DFT-r2SCAN run on BiTl2LaSe4 (P2/m) finished: mean distance from Tl to its 6 nearest neighbours = 3.330 Å